First-principles data

bare (100) face of Si0.5Ge0.5 reconstructed into a p(2×2) pattern of tilted dimers, recoil ejection of Ge from the surface, Ge kicked along the outward surface normal with 9.73 eV, bonded by 3 Ge-Ge and 1 Ge-Si bonds, 1.50 Å beneath the topmost atom, 1.22 nm² supercell, T = 0 K, single trajectory by r2SCAN molecular dynamics -> kinetic energy of the Ge along the normal (at 92.29 fs) 2.75 eV, kinetic energy of the Ge along the normal (at 112.6 fs) 1.91 eV, kinetic energy of the Ge along the normal (at 136.05 fs) 1.29 eV, kinetic energy of the Ge along the normal (at 167.85 fs) 0.87 eV, kinetic energy of the Ge along the normal (at 199.64 fs) 0.72 eV